DFT results

N₅Ta₄ (space group I4/m), copper at the nitrogen position, energetically preferred site among the inequivalent ones; RPBE on r²SCAN geometries (remark: not checked against measurements); heat of solution of copper (references: bulk Cu, N₂): 3.26 eV
molybdenum monocarbide (space group P6̄m2), copper at the carbon position; optB86b-vdW on r²SCAN geometries (remark: not checked against measurements); Cu impurity formation energy, referenced to bulk Cu and diamond: 5.46 eV
Si₂₈B₆P₄O₇₅ glass (a borophosphosilicate with Si, B and P in the atomic proportions 14:3:2), one HF molecule, site of lowest insertion energy in one supercell, nearest atom of the unperturbed glass 2.12 Å from its center, tightest contact H–O 1.47 Å; r²SCAN on r²SCAN+rVV10 geometries (remark: not checked against measurements; the glass is a bond-switching model; for the intact gas, which may also react with the glass); insertion energy (from the gas phase, negative when bound): -0.39 eV
Al₂SiO₅ glass, one He atom, site of lowest insertion energy in one supercell, nearest atom of the unperturbed glass 2.55 Å from its center, tightest contact He–O 2.58 Å; r²SCAN on r²SCAN+rVV10 geometries (remark: not checked against measurements; a learned potential made the glass); insertion energy (from the gas phase, negative when bound): 0.11 eV
scandium trialuminide (space group Pm3̄m), manganese at the aluminum position, rich conditions defined by equilibrium with the elemental solids or by vacancy formation energies falling to zero, other intermetallic or compound phases disregarded; r2SCAN (remark: not checked against measurements); heat of solution of bulk manganese at the Al-rich limit: 0.31 eV; heat of solution of bulk manganese at the Sc-rich limit: -0.34 eV
Al atom dissolved interstitially in amorphous Sc₂O₃, in charge state +1, E_F = (E_VBM + E_CBM)/2, averaged over the most favourable site per cell; r²SCAN+rVV10 on r²SCAN geometries (remark: not checked against measurements; a learned potential made the glass; charge or spin leaves the guest in some cells; the glass settled further in some cells); formation energy in the Al-rich limit (bulk Al reference): -1.45 eV; solution energy relative to an isolated Al atom: -5.19 eV
ruthenium monoaluminide (space group Pm3̄m), gold at the ruthenium position, rich conditions defined by equilibrium with the elemental solids or by vacancy formation energies falling to zero, other intermetallic or compound phases disregarded; optB86b-vdW on r²SCAN geometries (remark: not checked against measurements); heat of solution of bulk gold at the Ru-rich limit: -0.22 eV; heat of solution of bulk gold at the Al-rich limit: -1.48 eV
porous OSG low-k dielectric (SiCOH) with Si:CH3 = 3:2 (represented by Si₂₇C₁₈O₄₅H₅₄), one Ne atom, site of lowest insertion energy in one supercell, nearest atom of the unperturbed glass 2.98 Å from its center, tightest contact Ne–H 2.98 Å; rev-vdW-DF2 on r²SCAN+rVV10 geometries (remark: not checked against measurements; the glass is a bond-switching model); insertion energy (from the gas phase, negative when bound): -0.06 eV
Au atom dissolved interstitially in amorphous TiSi, relaxed from the largest voids, site-averaged; r2SCAN (remark: not checked against measurements; a learned potential made the glass); formation energy in the Au-rich limit (bulk Au reference): 0.50 eV
tantalum(III) nitride (space group P6̄m2), titanium at the tantalum position; RPBE on r²SCAN geometries (remark: not checked against measurements); Ti impurity formation energy, referenced to bulk Ti and bulk Ta: -0.75 eV
bridged organosilica glass (SiCOH) with 25% CH₂ and 75% O bridges (simulated as Si₃₂C₁₆O₄₈H₃₂), one N2 molecule, site of lowest insertion energy in one supercell, nearest atom of the unperturbed glass 2.76 Å from its center, tightest contact N–H 2.59 Å; r²SCAN on r²SCAN+rVV10 geometries (remark: not checked against measurements; the glass is a bond-switching model); insertion energy (from the gas phase, negative when bound): -0.08 eV
extra magnesium atom in phosphosilicate glass with a 1:8 P-to-Si ratio, in charge state +2, E_F = (E_VBM + E_CBM)/2, averaged over the most favourable site per cell; DD-PBE0 on r²SCAN geometries (remark: not checked against measurements; the glass is a bond-switching model); solution energy relative to an isolated Mg atom: -3.36 eV
tungsten hemicarbide (space group P3̄1m), nickel at the tungsten position, rich conditions defined by equilibrium with the elemental solids or by vacancy formation energies falling to zero, other intermetallic or compound phases disregarded; optB86b-vdW on r²SCAN geometries (remark: not checked against measurements); heat of solution of bulk nickel at the W-rich limit: 0.61 eV; heat of solution of bulk nickel at the C-rich limit: 0.53 eV
amorphous SiCN:H dielectric whose H atomic fraction is 39% (represented by Si₃₆N₂₂C₂₈H₅₄), one H2O molecule, site of lowest insertion energy in one supercell, nearest atom of the unperturbed glass 2.09 Å from its center, tightest contact H–N 1.90 Å; PBE0-D3(BJ) on r²SCAN+rVV10 geometries (remark: not checked against measurements; the glass is a bond-switching model; for the intact gas, which may also react with the glass); insertion energy (from the gas phase, negative when bound): -0.56 eV
tantalum heminitride (space group P3̄1m), oxygen in an interstitial position, most stable position, O coordination: 6 Ta + 2 N, O precursor: H₂O, by-product: H₂; r2SCAN (remark: not checked against measurements); solution energy E_sol excluding zero-point energy: 0.71 eV; E_sol (with ZPE): 0.48 eV
Al atom dissolved interstitially in amorphous Nb₂O₅, in charge state +3, E_F = (E_VBM + E_CBM)/2, averaged over the most favourable site per cell; r²SCAN+rVV10 on r²SCAN geometries (remark: not checked against measurements; a learned potential made the glass); formation energy in the Al-rich limit (bulk Al reference): -6.78 eV; solution energy relative to an isolated Al atom: -10.52 eV